- Si, B_Si–Pt_Si complex, trigonal C_3v center, charge q = +1: r²SCAN mean distance from B to 3 Si neighbours (for the defect's B, 64-site cell, one k-point) 2.090 Å, net spin moment 0 μB